r2SCAN+U predicts that the (221) surface of CrO [Cccm] (ending in half a plane of Cr over O) has an outer atoms move out from slab middle (Cr) of -0.82 Å.